{"compound": "Sc₃Au₂Cu", "space_group": "#123", "system": "(110) facet, film thickness 7.0 Å", "method": "r2SCAN+rVV10+SOC", "N(E) within ~0.2 eV of E_F [states/eV per atom]": 0.806}
{"compound": "InAl5As6", "space_group": "P-4m2", "system": "S substituting for As (site 2 of 3), 1 in 12", "method": "r2SCAN", "calculated widest band gap in the vicinity of the Fermi level [eV]": 1.367, "calculated HOMO-LUMO energy gap ΔE_HL [eV]": 0.000}
{"compound": "Ga₄Al₄N₇As", "space_group": "#8", "system": "silicon at the aluminum position (site 1 of 4), 1 out of 8", "method": "r2SCAN", "N(E) within ~0.4 eV of E_F [states/eV per atom]": 0.084}
{"compound": "TaTi₂Fe₃As₃", "space_group": "#38", "method": "PET-OMat-S (machine-learned potential)", "G_H [GPa]": 67.01, "E_VRH [GPa]": 176.8, "highest Gamma-point phonon wavenumber of the calculated cell [cm-1]": 305.3, "ΔE_mix vs. P-62m TiFeAs and P-62m TaFeAs [meV/atom]": -6.532, "ν (Hill average)": 0.320, "polycrystalline longitudinal elastic wave velocity v_l [km s⁻¹]": 5.306}
{"compound": "hawleyite (CdS)", "system": "silicon at the cadmium position, 1 out of 16", "method": "HSE06", "remark": "doubtful: it includes the strain energy of another functional's geometry", "ΔE_sub [eV]": 2.8}
{"compound": "ScAuZnAl", "space_group": "#216", "system": "(110) facet, film thickness 9.1 Å", "method": "r2SCAN+D3(BJ)-ATM+SOC", "surface energy [J m-2]": 1.3}
{"compound": "HfZr₂SnSe₈", "space_group": "#164", "system": "lead at the tin position, 1 out of 4", "method": "optB88-vdW", "remark": "doubtful: it includes the strain energy of another functional's geometry", "ΔE_sub [eV]": 1.0}
{"compound": "vacancy-ordered layered perovskite Cs₃Bi₂Br₉", "system": "sulfur at the bromine position (next to 2 Bi), 1 out of 18", "method": "r2SCAN", "lattice parameter a [Å]": 7.994, "c [Å]": 9.826, "average distance from the dopant site to its 2 nearest neighbors [Å]": 2.632, "atomic volume change ΔΩ/Ω_0 [%]": -2.171}
{"compound": "MnCo₃Ga₂", "space_group": "#164", "system": "neutral cobalt vacancy defect (next to 4 Ga and 4 Mn), 36-atom supercell, referenced to the pure elements", "method": "r2SCAN", "remark": "doubtful", "formation enthalpy [eV]": 1.1}
{"compound": "ilmenite-type ZnTiO₃", "space_group": "#148", "system": "magnesium at the titanium position, 1 out of 8", "method": "r2SCAN", "ΔE_sub [eV]": 6.5}
{"compound": "PbB₂Se₄", "space_group": "#97", "system": "antimony at the selenium position, 1 out of 16", "method": "PBEsol", "ΔE_sub [eV]": 2.2}
{"compound": "Co₁₁Pd₃Ni₂", "space_group": "#6", "system": "neutral nickel vacancy defect (next to 10 Co, 1 Ni and 1 Pd), supercell size: 32 atoms", "method": "BEEF-vdW", "N(E) within ~0.4 eV of E_F [states/eV per atom]": 1.036, "spin polarisation near the Fermi level [%]": -71.22, "total spin moment per cell [μ_B]": 41.71, "largest on-site spin moment [μ_B]": 1.854}
{"compound": "ZrIr₆Al₅", "space_group": "#65", "method": "PBEsol", "V/N [Å³/atom]": 14}
{"compound": "Nb₆WCN₆", "space_group": "#156", "system": "tantalum at the niobium position (site 2 of 6), Ta doping level: 5.56%", "method": "MS0", "N(E) within ~0.4 eV of E_F [states/eV per atom]": 0.138}
{"compound": "CaLa2Pt2", "space_group": "P4/mbm", "system": "(100) surface, 4.0 Å film", "method": "r2SCAN+SOC", "remark": "doubtful: it includes the strain energy of another functional's geometry", "surface energy [J m-2]": 1.0}
{"compound": "YMnSiN", "system": "(100) film, about 7 Å thick (on the ordered crystal's own axes), with Fe for the outermost Mn", "method": "r2SCAN", "magnetization M [μB/atom]": 0.4}
{"compound": "MgPd2Ga", "space_group": "P63/mmc", "system": "Ge substituting for Ga, 1 in 8", "method": "PBEsol", "ΔE_sub [eV]": 0.2}
{"compound": "VWMo2Si8", "space_group": "Cmm2", "method": "r2SCAN+rVV10+SOC", "N(E) within ~0.4 eV of E_F [states/eV per atom]": 0.250}
{"compound": "AlB2-type YB₂", "system": "(10-11) facet, film thickness 15.9 Å", "method": "r2SCAN+D3(BJ)", "surface energy [J m-2]": 2.1}
{"compound": "ordered WSe₁.₅Te₀.₅", "space_group": "#10", "method": "rVV10", "calculated bandgap [eV]": 0.8}
{"compound": "Pt₂PdGe", "space_group": "#12", "method": "r2SCAN", "V/N [Å³/atom]": 15}
{"compound": "IrSn₂Pb₂", "space_group": "#30", "method": "r2SCAN", "calculated bandgap [eV]": 0.0}
{"compound": "TiSiC2", "space_group": "P-4m2", "system": "neutral Si vacancy, 32-atom cell, from the pure elements", "method": "r2SCAN", "formation enthalpy [eV]": 7.6}
{"compound": "Bi₂S₂Se", "space_group": "#166", "method": "LDA", "V/N [Å³/atom]": 25}